Calculations on a molybdenum-for-aluminum substitution in wurtzite AlN (charge 0, spin 1/2, about Cs symmetry, nucleus: Al with 4 N at 1.87 to 1.89 Å, 3.19 Å from the atom with the most spin, mean of 2 alike) with hybrid DFT (HSE06) (remark: the ground state is unsure; the isotropic part lacks core polarization) yield a ²⁷Al Fermi contact coupling A_iso of 3.29 MHz and a ²⁷Al anisotropic hyperfine constant b (A∥ = a + 2b) of 0.53 MHz.
Calculations on a calcium-for-aluminum substitution in α-Al2O3 (space group R-3c) (charge 0, spin 1/2, about C1 symmetry, nucleus: Al with 6 O at 1.84 to 2.00 Å, 1.87 Å from the atom with the most spin) with PBEsol on HSE06 geometries (remark: the isotropic part lacks core polarization) yield a ²⁷Al Fermi contact coupling A_iso of -9.74 MHz and a ²⁷Al anisotropic hyperfine constant b (A∥ = a + 2b) of 0.78 MHz.